When Mg3ZnO4 (I4/mmm, #139) is calculated with r²SCAN, the shear modulus is 118 GPa and the Young's modulus is 288 GPa.

When SiTeS (Cc) is calculated with r²SCAN+rVV10, the shear modulus is 16 GPa and the Young's modulus is 40 GPa.

We ran r²SCAN on TiTa3N6 (C2/m, #12) and found that its density is 9.22 g/cm³, its energy above competing phases is 43 meV/atom, its cohesive energy is 7.09 eV/atom and its states at Fermi level is 0.09 per eV per atom.

We ran r²SCANh on ZnVN2 (Pna21) and found that its largest atomic moment is 0.84 μB, its magnetisation is 0.25 T and its lead of parallel spins over the best other order is 22 meV per magnetic atom.

We ran r²SCAN on Y2ZnGeO6 (I41/a, #88) and found that its volume is 12.3 Å³/atom.

We ran r²SCAN on Ag2ZnRuO4 (P2/m) and found that its net moment is 0.00 μB/atom.

We ran r²SCAN on ZrCo3Ge3 (P21/m, #11) (spin-paired calculation) and found that its density is 7.76 g/cm³, its cohesive energy is 4.64 eV/atom and its states at Fermi level is 0.565 per eV per atom.

When CdSn3As2 (P3m1, #156) is calculated with r²SCAN+rVV10, the bulk modulus is 49 GPa.